compound	space group	method	inverse screening length μ [Å⁻¹]
BiAlTeO6	P-31c, no. 163	a fit to the RPA's screening (on r2SCAN's bands)	1.37